Computed values

formula  symmetry  case  functional  remark  result
wurtzite gallium mononitride  -  complex formed by a germanium atom occupying a gallium lattice site and a manganese atom occupying a gallium lattice site, spin state with total moment 4 μB for defect charge +1 and 5 μB for defect charge 0  HISS  such values missed their lab check  relaxation energy (charge +1, from the geometry of charge 0) 0.70 eV; Huang Rhys factor (charge +1, from the geometry of charge 0) 11; effective phonon energy (charge +1, along the +1/0 configuration coordinate) 57 meV; relaxation energy (charge 0, from the geometry of charge +1) 0.81 eV; Huang Rhys factor (charge 0, from the geometry of charge +1) 14; effective phonon energy (charge 0, along the +1/0 configuration coordinate) 56 meV
α-quartz SiO2  P3221  F on O's site next to Mg on Si's site, net spin 0 μB at charge +1 and 1 μB at charge 0  DFT-r2SCAN  it has rearranged away from the named sites; the spin is unsure; one charge would lose its carrier to a band; such values missed their lab check  relaxation energy (charge 0, from the geometry of charge +1) 5.41 eV
zinc-blende GaP  F-43m  Ni on Ga's site, net spin 2 μB at charge -1 and 1 μB at charge -2  DFT-r2SCAN  such values missed their lab check  relaxation energy (charge -1, from the geometry of charge -2) 0.16 eV; Huang Rhys factor (charge -1, from the geometry of charge -2) 8.1; effective phonon energy (charge -1, along the -1/-2 configuration coordinate) 18 meV; relaxation energy (charge -2, from the geometry of charge -1) 0.15 eV; Huang Rhys factor (charge -2, from the geometry of charge -1) 7.8; effective phonon energy (charge -2, along the -1/-2 configuration coordinate) 18 meV
zinc-blende ZnS  -  hydrogen interstitial defect, spin state with total moment 0 μB for defect charge +1 and 1 μB for defect charge 0  HISS  a lower electronic state was found; one charge is never the lowest (negative U); such values missed their lab check  relaxation energy (charge +1, from the geometry of charge 0) 3.56 eV
4H-carborundum  P6$_{3}$mc  complex formed by a titanium atom occupying a silicon lattice site and a hydrogen interstitial defect, at the k site of Si, total magnetic moment 0 μ_B for q = +1 and 1 μ_B for q = 0  DFT-r2SCAN  one charge is never the lowest (negative U); such values missed their lab check  relaxation energy (charge +1, from the geometry of charge 0) 0.62 eV; relaxation energy (charge 0, from the geometry of charge +1) 0.52 eV
beta-Si3N4  P63/m  Mg on Si's site next to interstitial H, net spin 1 μB at charge 0 and 0 μB at charge -1, in a metastable form at charge -1  DD-r²SCAN  such values missed their lab check  relaxation energy (charge 0, from the geometry of charge -1) 0.86 eV; Huang Rhys factor (charge 0, from the geometry of charge -1) 11; effective phonon energy (charge 0, along the 0/-1 configuration coordinate) 70 meV; relaxation energy (charge -1, from the geometry of charge 0) 0.99 eV; Huang Rhys factor (charge -1, from the geometry of charge 0) 11; effective phonon energy (charge -1, along the 0/-1 configuration coordinate) 80 meV
c-elemental silicon  -  complex formed by a substitutional tin atom and a nitrogen interstitial defect, spin state with total moment 0 μB for defect charge +1 and 1 μB for defect charge 0  HISS  such values missed their lab check  relaxation energy (charge +1, from the geometry of charge 0) 0.13 eV; Huang Rhys factor (charge +1, from the geometry of charge 0) 6.1; effective phonon energy (charge +1, along the +1/0 configuration coordinate) 21 meV; relaxation energy (charge 0, from the geometry of charge +1) 0.13 eV; Huang Rhys factor (charge 0, from the geometry of charge +1) 6.1; effective phonon energy (charge 0, along the +1/0 configuration coordinate) 21 meV
β-gallium sesquioxide  -  complex formed by a zirconium atom occupying a gallium lattice site and a missing oxygen atom, 6 O around the Ga site (mean 2.00 Å) and 3 Ga around the O site (mean 1.87 Å), M = 0 μ_B for charge +1, 1 μ_B for charge 0  DFT-HSE06  the pair isn't bound at some charges; such values missed their lab check  relaxation energy (charge +1, from the geometry of charge 0) 1.21 eV; Huang Rhys factor (charge +1, from the geometry of charge 0) 49; effective phonon energy (charge +1, along the +1/0 configuration coordinate) 20 meV; effective phonon energy (charge 0, along the +1/0 configuration coordinate) 25 meV
c-boron monophosphide  -  zirconium atom occupying a boron lattice site  DD-RSH-CAM  unreliable, as a larger cell changes the relaxation energy greatly; this method missed its lab check on levels  relaxation energy (hole capture at charge 0) 0.55 eV
wurtzite zinc monoxide  P6$_{3}$mc  tin atom occupying a zinc lattice site, spin state with total moment 0 μB for defect charge +2 and 1 μB for defect charge +1  DFT-r2SCAN  one charge would lose its carrier to a band; depends on the cell's size; from an extrapolated curve; such values missed their lab check  relaxation energy (charge +1, from the geometry of charge +2) 0.27 eV; Huang Rhys factor (charge +1, from the geometry of charge +2) 5.4
c-diindium trioxide  -  selenium atom occupying an oxygen lattice site, overall spin moment 1 μB when the defect charge is +3, 0 μB when it is +2, metastable arrangement when it is +2  DD-r²SCAN  it has rearranged away from the named sites; one charge is never the lowest (negative U); such values missed their lab check  relaxation energy (charge +3, from the geometry of charge +2) 1.12 eV; Huang Rhys factor (charge +3, from the geometry of charge +2) 58; effective phonon energy (charge +3, along the +3/+2 configuration coordinate) 17 meV; relaxation energy (charge +2, from the geometry of charge +3) 1.37 eV; Huang Rhys factor (charge +2, from the geometry of charge +3) 69; effective phonon energy (charge +2, along the +3/+2 configuration coordinate) 18 meV
HfZrO$_{4}$ (hafnium zirconate)  Pc  complex formed by a silicon atom occupying a hafnium lattice site and a missing oxygen atom, O site, 2 Hf + 1 Zr neighbours at a mean 2.11 Å, net moment 0 μB at charge 0 and 1 μB at charge -1, metastable form at charge -1  DFT-r2SCAN  it has rearranged away from the named sites; from an extrapolated curve; such values missed their lab check  relaxation energy (charge -1, from the geometry of charge 0) 0.73 eV; Huang Rhys factor (charge -1, from the geometry of charge 0) 18